Within r2SCAN+rVV10, (1-ethyl-1,4-cyclohexadiene)(ethylbenzene)ruthenium adsorbed on a full inhibitor layer of bis(dimethylamino)dimethylsilane (bound by SiMe2(NMe2)2 → SiC4H12N* + C2H6N*; 1.1 per nm²), less one molecule per cell, on bare TiN(100) (1.78 nm² cell) is found to have a shortest distance from the molecule's C to the surface's Ti of 2.45 Å, a shortest distance from the molecule's H to the surface's Ti of 1.90 Å, a shortest distance from the molecule's Ru to the surface's N of 2.09 Å, a precursor Ru height above the top non-hydrogen atom of the undisturbed layer of -0.9 Å and an adsorbate net charge from Bader analysis of -0.65 e.